DFT results

| Crystal | Symmetry | System | Method | Calculated widest gap near the Fermi level [eV] | Calculated gap between filled and empty levels [eV] |
|---|---|---|---|---|---|
| Ag2BiSbSe4 | Imma | I_Se defect (next to 3 Ag, 1 Bi and 2 Sb), 1 in every 16 substituted | HSE06 | 0.626 | 0.000 |